Computed values

r²SCAN gives the (1 0 1) surface of RbAlF₄ (space group P4/mbm, #127) (terminated by half a layer of F over half a layer of F, RbAl, 2 F, 2 F and RbAl, from the bulk band edges) an electron affinity of 0.87 eV. r2SCAN+rVV10 gives the (011) surface of Ca(H2SO4)2(HSO4)2 (space group P-1) (ending in O (out of SO3) over H, SO2 (out of SO3) and O, from the bulk band edges) an electron affinity of 2.40 eV. r²SCAN predicts that the (100) surface of TlAgSe (space group Pnma) (ending in half a plane of Tl over AgSe, AgSe and 2 Tl, from the bulk band edges) has an electron affinity of 3.22 eV. HSE predicts that the (0 1 0) surface of monazite-type LaAsO₄ (space group P2₁/c, #14) (terminated by half a layer of O over O, from the bulk band edges) has an electron affinity of 2.04 eV. r2SCAN+U gives the (0 0 1) surface of Sr₂FeO₃F (space group P4/nmm, #129) (terminated by F over Sr, from the bulk band edges) an electron affinity of 1.15 eV. r²SCAN predicts that the (1 1 0) surface of V₄SiSe₄S₄ (space group F-43m, #216) (terminated by half a layer of Se₂S₂ over V, V₂SiSe₂S₂, V and Se₂S₂, from the bulk band edges) has an electron affinity of 5.06 eV. HSE predicts that the (1 0 1) surface of SiTe₂ (space group I-42d, #122) (terminated by half a layer of Te over Te and Si, from the bulk band edges) has an electron affinity of 4.31 eV. r2SCAN+rVV10 gives the (0 1 3) surface of DySI (space group Pmmn, #59) (terminated by I over Dy, I, S, S and Dy, from the bulk band edges) (remark: 4f levels left out) an electron affinity of 3.72 eV. HSE predicts that the (0 0 1) surface of Ba₃NbP₃O (space group Pnma, #62) (terminated by Ba₃P over 2 P, from the bulk band edges) has an electron affinity of 1.75 eV. r²SCAN predicts that the (1 0 0) surface of AgV₃O₈ (space group P2₁/m, #11) (terminated by O over V, from the bulk band edges) has an electron affinity of 5.60 eV. HSE predicts that the (1 1 0) surface of AgHg₂AlTe₄ (space group I-42m, #121) (terminated by half a layer of Hg over Te, from the bulk band edges) has an electron affinity of 4.51 eV. HSE gives the (1 0 -1) surface of phase Egg (AlSiO₃(OH)) (terminated by O over H, from the bulk band edges) an electron affinity of 0.84 eV. r2SCAN+rVV10 predicts that the (1 0 -4) surface of ReO₂F₃ (space group P2₁/c, #14) (terminated by OF (out of ReO₂F₂) over ReOF (out of ReO₂F₂) and F, from the bulk band edges) has an electron affinity of 5.42 eV. HSE predicts that the (1 0 0) surface of Ga₄SbAs₃ (space group P-43m, #215) (terminated by half a layer of As over 2 Ga, from the bulk band edges) has an electron affinity of 4.36 eV. HSE predicts that the (2 2 1) surface of SrCa₃F₈ (space group Pm-3m, #221) (terminated by half a layer of F over SrCa, from the bulk band edges) has an electron affinity of -0.30 eV. HSE predicts that the (0 1 0) surface of Sr₅Zr₃F₂₂ (space group P2₁2₁2, #18) (terminated by F (out of 4 F) over SrZrF, 3 F (out of 4 F), 5 F, F, Sr₃Zr, F, 5 F, 4 F, SrZrF, SrZrF, 4 F and 5 F, from the bulk band edges) has an electron affinity of 2.37 eV. HSE predicts that the (0 1 1) surface of Ba₃Si₂B₆O₁₆ (space group P-1, #2) (terminated by half a layer of Ba over B, from the bulk band edges) has an electron affinity of -1.37 eV. r²SCAN predicts that the (11-20) surface of CdCN₂ (space group R-3m, #166) (terminated by CdCN₂ over CdCN₂, from the bulk band edges) has an electron affinity of 2.30 eV. r2SCAN+U gives the (1 0 0) surface of Mn₃SiO₄F₂ (space group Pnma, #62) (terminated by 2 F over MnO, from the bulk band edges) an electron affinity of 2.95 eV. r²SCAN predicts that the (0 0 1) surface of Cu₂MgSiSe₂S₂ (space group C2, #5) (terminated by half a layer of Mg over Se, from the bulk band edges) has an electron affinity of 3.33 eV. HSE predicts that the (001) surface of Gd3Y13O24 (space group C2) (ending in Gd3YO6 over YO2, from the bulk band edges) has an electron affinity of 0.07 eV. r²SCAN predicts that the (0001) surface of rhombohedral B4C (space group R-3m) (ending in 3 B over C, from the bulk band edges) has an electron affinity of 3.79 eV. r²SCAN gives the (1 1 2) surface of Sc₂ZrMoO₈ (space group Cmmm, #65) (terminated by O over 3 O, from the bulk band edges) an electron affinity of 5.29 eV. r²SCAN predicts that the (1 0 3) surface of AgCuCdSiS₄ (space group I-4, #82) (terminated by S over Si, from the bulk band edges) has an electron affinity of 4.36 eV. r²SCAN predicts that the (0 1 0) surface of Ga₃Al₂P₃S₃ (space group Pmm2, #25) (terminated by S over Al, from the bulk band edges) has an electron affinity of 4.49 eV. r²SCAN predicts that the (0001) surface of PbSb2O6-type CaSb₂O₆ (terminated by half a layer of Ca over 3 O, from the bulk band edges) has an electron affinity of 2.22 eV. r²SCAN gives the (01-15) surface of Mg3ZnO4 (space group R-3m) (ending in half a plane of Zn over O, from the bulk band edges) an electron affinity of 1.16 eV. r2SCAN+rVV10 gives the (0 0 1) surface of SnSe₅ (space group C2/m, #12) (terminated by Se over Sn, from the bulk band edges) an electron affinity of 5.77 eV. r2SCAN+rVV10 gives the (130) surface of Ba3Sb4 (space group Fdd2) (ending in half a plane of Sb over half a plane of Sb, 2.5 Ba (out of 3 Ba) and Sb, from the bulk band edges) an electron affinity of 2.85 eV. HSE predicts that the (0001) surface of MoSeS (space group P-3m1, #164) (terminated by Se over Mo, from the bulk band edges) has an electron affinity of 3.69 eV. r²SCAN predicts that the (1 2 1) surface of olivine-type Mg₂SiSe₄ (terminated by Se over 2 Se, from the bulk band edges) has an electron affinity of 3.74 eV. HSE predicts that the (10-10) surface of ScAl₃C₃ (space group P6₃/mmc, #194) (terminated by Al₂C (out of Al₃C₃) over AlC₂ (out of Al₃C₃) and 2 Sc, from the bulk band edges) has an electron affinity of 3.40 eV.